Calculated properties

1. tulameenite (FePt2Cu): r²SCAN ρ_calc 15.46 g/cc, formation energy with respect to competing phases 21 meV atom⁻¹, cohesion energy 5.29 eV/atom, Fermi-level density of states 0.29 per eV per atom [experimental value: density = 15.62 g/cm³ (tulameenite, calculated from X-ray cell)]
2. Ga3 Mo1 Zr1 [No. 12]: GGA-PBEsol net magnetic moment μ 0.00 μB per atom
3. Ag1 Au2 P5 Ti1 [No. 11]: r²SCAN+rVV10 formation energy -0.17 eV/atom
4. AgAlTi2O6 [C2/m]: r²SCAN theoretical VBM–CBM gap 2.15 eV
5. B2 Be3 Si1 [No. 122]: r²SCAN ρ_calc 2.48 g/cc, cohesion energy 4.80 eV/atom
6. As2 Ge1 Pd1 [No. 60]: r²SCAN+rVV10 net magnetic moment μ 0.00 μB per atom
7. Ag3 Cs2 F12 Hf1 [No. 5]: r²SCAN E(trial's own order) − E(lowest order found, collinear or not) 0.0 meV per magnetic atom, stabilisation energy of non-collinear magnetic order at fixed crystal structure 0.0 meV per magnetic atom, noncollinear (NCL) energy gain ΔE vs. the lowest collinear (CL) state 0.0 meV per magnetic atom, stabilisation energy of non-coplanar magnetic order with respect to the lowest-energy planar or collinear order 0.0 meV per magnetic atom, EFM − E_min (minimum over collinear and non-collinear orders) 59 meV per magnetic atom, magnetization allowing for noncollinear spins 0.00 T
8. O4 Ti1 V2 [No. 164]: r²SCAN+U bulk modulus B 104 GPa
9. Pd2O(SO4) [Cmce]: r²SCAN+rVV10 ρ_calc 4.67 g/cc, formation energy with respect to competing phases 75 meV atom⁻¹, cohesion energy 4.18 eV/atom
10. C3 Mn1 Ta4 [No. 194]: r²SCAN net magnetic moment μ 0.00 μB per atom
11. Co7 Cr3 Ga6 [No. 123]: r²SCAN theoretical VBM–CBM gap 0.00 eV
12. Mo1 N4 W1 [No. 1]: r²SCAN formation energy -0.36 eV/atom
13. Ba3HfSe5 [Pnma]: r²SCAN formation energy -2.07 eV/atom
14. Ag1 F7 Sr2 [No. 14]: r²SCAN ρ_calc 4.81 g/cc, formation energy with respect to competing phases 15 meV atom⁻¹, cohesion energy 4.28 eV/atom
15. Mg3 O5 Sr2 [No. 12]: r²SCAN ρ_calc 4.39 g/cc, formation energy with respect to competing phases 88 meV atom⁻¹, cohesion energy 5.18 eV/atom
16. Fe3 Nb5 [No. 12]: r²SCAN ρ_calc 8.27 g/cc, formation energy with respect to competing phases 161 meV atom⁻¹, cohesion energy 5.63 eV/atom, Fermi-level density of states 0.96 per eV per atom